First-principles data

compound & symmetry & system & functional & result & observed \\
\hline
ScZr₆TaN₈ & Fm3̄m, No. 225 & - & GGA-PBEsol & bulk modulus B_0 273 GPa & - \\
Sb₂O₅ (antimony pentoxide) & C2/c, No. 15 & - & HSE & heat of formation -1.24 eV per atom & formation enthalpy = -971.9 kJ/mol (298 K) \\
Ca₃MgSe₄ & Cmmm, No. 65 & - & r2SCAN+rVV10 & computed E_gap 2.61 eV & - \\
Co₂As₂O₇ (cobalt pyroarsenate) & P2₁/c, No. 14 & - & r²SCAN & mass density 5.04 g cm⁻³; decomposition energy ΔE_d (compound minus competing phases) 50 meV per atom; cohesive energy E_c 4.46 eV per atom & - \\
Zr2TiNi2 & Pnnm & (010) surface, no spin & r²SCAN & vacuum work function 3.04 eV & - \\
Sr8Bi3SbTe2 & C2 & - & r2SCAN+rVV10 & bulk modulus B_0 34 GPa & - \\
BaTiN₂(102) & Pbca, No. 61 & - & r²SCAN & surface energy 1.21 J/m² & - \\
NiMoO₄ (nickel molybdate) & P2/c, No. 13 & - & r2SCAN+U+rVV10 & heat of formation -1.68 eV per atom & NiMoO4 (C2/m): formation enthalpy = -251.3 kcal/mol (298 K) \\
RbRh₂HgSn₅ & I4/mcm, No. 140 & - & r²SCAN & magnetic moment 0.00 Bohr magnetons per atom & - \\
Ti₆Fe₅In₂ & Cmmm, No. 65 & - & r²SCAN & volume per atom 15.3 A^3/atom & - \\
Sc7HfV7O28(CO4) & Fmm2 & - & HSE & volume per atom 11.4 A^3/atom & - \\
Zr₇O₂N₆(0001) & P6₃/mmc, No. 194 & - & r²SCAN & vacuum work function 4.49 eV & - \\
beta-silicon nitride & - & - & DD-r2SCANH & computed E_gap 6.97 eV & Si3N4 (amorphous): band gap = 5.0 eV (298 K) \\
Cs₈(SH)₄(SeH)₃(OH) & Pm, No. 6 & spin-paired calculation & r2SCAN+rVV10 & volume per atom 25.7 A^3/atom & - \\
MgB₂C₂ & P3̄m1, No. 164 & Be_B center & the study of a defect (r2SCAN, against HSE06's band edges) & formation energy of the defect with the Fermi level at mid-gap, under growth conditions that favour it -0.42 eV & - \\
AgNi₄O₈(100) & I4/m, No. 87 & - & r²SCAN & vacuum work function 6.19 eV & - \\